K3CeF7 in Cm / r²SCAN / F 2p orbital occupancy per atom: 5.6 / centroid of the occupied F 2p PDOS (E_VBM = 0): -0.87 eV
YMn3Ge2 in C2/m / r²SCAN / Ge 4p orbital occupancy per atom: 3.4 / Ge 4p-band center vs. EF (occupied states): -3.26 eV